Calculated properties

| formula | system | theory | remark | result |
|---|---|---|---|---|
| non-crystalline InGaZnO4 formed by cooling at 270 kelvin per picosecond | O atom (bonded to 2 In, 1 Ga and 1 Zn; 3.02 Å from the defect) at an O vacancy (charge 0; the missing O was bonded to 2 In and 1 Ga; nearest metals Ga at 1.1 Å, In at 2.0 Å, In at 3.0 Å, Zn at 3.2 Å and In at 3.6 Å) | LAK on r2SCAN geometries | such values missed their lab check; a learned potential made the glass; includes a lasting rearrangement of the glass | ¹⁷O quadrupolar coupling constant C_Q 2.77 MHz |
| In-Ga-Zn oxide (amorphous, 4:2:3 metal atomic ratio) | O atom (bonded to 4 In; 3.17 Å from the defect) at interstitial H (charge +1; as a hydroxyl; nearest metals In at 2.6 Å, In at 2.7 Å, Zn at 2.9 Å, In at 3.2 Å and In at 3.3 Å) | HSE06 on r2SCAN geometries | such values missed their lab check; a learned potential made the glass | ¹⁷O quadrupolar coupling constant C_Q 2.57 MHz |
| amorphous Ga2O3 | O atom (bonded to 4 Ga at 1.90 to 2.11 Å), defect-free, quenched sample 1 | r2SCAN | such values missed their lab check; a learned potential made the glass | ¹⁷O quadrupolar coupling constant C_Q 1.81 MHz; quadrupolar asymmetry 0.50 |
| In-Ga-O in the amorphous phase (In:Ga at. ratio 1:1) | O atom (bonded to 2 In and 1 Ga at 1.85 to 2.09 Å), no defects, quench #2 | HSE06 on r2SCAN geometries | such values missed their lab check; a learned potential made the glass; the sign means little, as η is near 1 | ¹⁷O quadrupolar coupling constant C_Q -4.72 MHz |